DFT results

At the r2SCAN, from the Fermi surface level, L10 TiGa (space group P4/mmm) shows a mean plasma energy ħω_p of 5.04 eV.
At the Boltzmann equation in r2SCAN+U level, Nb2CuO6 (space group Pbcn) (remark: without scattering by spins) shows a κL,max/κL,min at 300 K from the r²SCAN+U phonon BTE of 1.53, a smallest principal value of the lattice thermal conductivity tensor at 300 K from the Boltzmann transport equation with r²SCAN+U of 3.35 W/mK and an isotropically averaged lattice contribution to the thermal conductivity at 300 K (DFT+U, r2SCAN functional) of 4.47 W/mK.
According to HSE06, Pr3O4Br (space group Cmcm) (remark: 4f levels left out) has a calculated bandgap energy of 5.25 eV.
According to HSE06, Ti2ZrN4 (space group Cmcm) has a volumetric mass density of 5.63 g/cm^3 and an energy above the convex hull of competing phases of 17 meV/atom.
At the r²SCAN level, Ni3CuO6 (space group Cmmm) shows an atomic volume of 9.1 A^3/atom.
At the r²SCAN level, the (112) surface of Al2Ga2Sr (space group I4/mmm) shows a surface energy per unit area of 0.76 J m⁻².
At the optB86b-vdW level, InGeSe (space group R-3m) shows a volumetric mass density of 5.32 g/cm^3 and an energy above the convex hull of competing phases of 8 meV/atom.
According to r²SCAN, the (11-1) surface of monoclinic Pt3Si has a surface energy per unit area of 1.59 J m⁻².
According to r2SCAN+rVV10, ZnCuKTe2 (space group I-4m2) has a volumetric mass density of 5.28 g/cm^3, an energy above the convex hull of competing phases of 34 meV/atom and a cohesive energy (E_coh) of 2.95 eV atom⁻¹. Experimentally, ZnCuKTe2 (tetragonal, I4/mmm) has a density of 5.172 g/cm³ (X-ray density).
According to Boltzmann equation in r2SCAN+U, ZnMnFe4O8 (space group F-43m) (remark: without scattering by spins) has a κL,max/κL,min at 300 K from the r²SCAN+U phonon BTE of 1.00, a smallest principal value of the lattice thermal conductivity tensor at 300 K from the Boltzmann transport equation with r²SCAN+U of 17.92 W/mK, an average lattice thermal conductivity at 300 K from the Boltzmann transport equation with r2SCAN+U of 17.92 W/mK and a mean phonon thermal conductivity κph at 300 K and 50 nm grain size calculated using r2SCAN with a Hubbard U correction of 6.0 W/mK.
At the r2SCAN+U level, beta-TiAl2O5 (space group Cmcm) shows a lattice thermal conductivity along the a axis at 300 K from the Boltzmann transport equation with r2SCAN+U of 11.61 W/mK, a b-axis κL at 300 K from the phonon BTE with r2SCAN+U of 13.04 W/mK, a c-axis lattice thermal conductivity at 300 K from the Boltzmann transport equation with r2SCAN+U of 12.45 W/mK, a largest eigenvalue of κ_lat (r2SCAN+U, phonon BTE, T = 300 K) of 13.04 W/mK, a thermal-conductivity-weighted median phonon mean free path Λ50 at 300 K (Boltzmann transport, r2SCAN with Hubbard U) of 90.0 nm and a κl,avg (300 K, isotopically pure, BTE, r²SCAN+U) of 12.40 W/mK. When it is measured, the thermal conductivity is 2 W/(m K) (orthorhombic, ceramic, 293 K) and the thermal conductivity is 2 W/(m K) (tialite, ceramic, sintered at 1500 C, density only 2.9-3.0 g/cm3).
At the r2SCAN+U level, VCaO2 (space group Fd-3m) shows an atomic volume of 11.6 A^3/atom.
According to HSE06, LuNaS2 (space group R-3m) has a calculated Eg (direct) of 4.35 eV, a volumetric mass density of 4.98 g/cm^3 and an energy above the convex hull of competing phases of -166 meV/atom.
According to r²SCAN, Nb2O3 (space group C2/c) has a volumetric mass density of 6.87 g/cm^3, an energy above the convex hull of competing phases of 39 meV/atom, a cohesive energy (E_coh) of 6.82 eV atom⁻¹ and a N(EF) of 0.22 per eV per atom.
At the r²SCAN level, Y3P2Se (space group C2/m) shows an atomic volume of 23.2 A^3/atom.
According to PBEsol, cubic BiAuCa has a volumetric mass density of 9.24 g/cm^3, an energy above the convex hull of competing phases of -85 meV/atom and a N(EF) of 0.11 per eV per atom.
At the HSEsol level, Cu2BaO2 (space group I41/amd) shows a calculated Eg (direct) of 2.49 eV, a calculated E_gap with SO coupling of 2.45 eV, a volumetric mass density of 6.15 g/cm^3 and an energy above the convex hull of competing phases of -36 meV/atom.
According to r²SCAN, NaCuHfSe3 (space group Pnma) has a heat of formation of -1.23 eV atom⁻¹.
At the r²SCAN level, Ba2LaRuO6 (space group C2/m) (remark: without LO-TO splitting) shows a top zone-centre optical mode of 741 cm⁻¹.
At the r2SCAN+U+rVV10 level, the (11-21) surface of TlMn2Cl6 (space group P-31m) (remark: may be polar) shows a surface energy per unit area of 0.35 J m⁻².
At the perturbation theory (r2SCAN) level, InZn2AgTe4 (space group I-4) (temperature: 600, bands: hse06, carriers: electrons, doping: 19) shows an electronic dielectric constant supplied to AMSET of 8.7.
According to r2SCAN0, ZnMg3Te4 (space group P-43m) has an optical dielectric constant of 5.16, a frequency of the lowest Γ-point optical mode of 60 cm⁻¹ and a frequency of the highest optical mode at the Γ point (LO–TO splitting included) of 299 cm⁻¹.
At the r2SCAN+rVV10 level, Cd2HgMgS4 (space group Pmn21) shows a volumetric mass density of 4.90 g/cm^3, an energy above the convex hull of competing phases of 27 meV/atom and a cohesive energy (E_coh) of 3.04 eV atom⁻¹.
According to r²SCAN, the (01-12) surface of Al2Ti5C3 MAX phase has an E_vac − EF of 3.98 eV.